Calculated properties

Formula & Symmetry & Case & Functional & Remark & Energy of formation [eV] \\
\hline
monoclinic ordered InP$_{0.75}$As$_{0.25}$ & Pm & neutral vacancy on the In sublattice (site 8 of 8), supercell size: 32 atoms, reference: pure elements & r²SCAN+rVV10+SOC & doubtful: it includes the strain energy of another functional's geometry & 4.3 \\